First-principles data

BaSrCa2O8 in C2/m; r²SCAN; mean distance from Sr to its 8 nearest neighbours 2.605 Å; mean distance from Ba to its 8 nearest neighbours 2.686 Å
SrLaF5 in C2/c; r²SCAN; mean distance from Sr to its 8 nearest neighbours 2.603 Å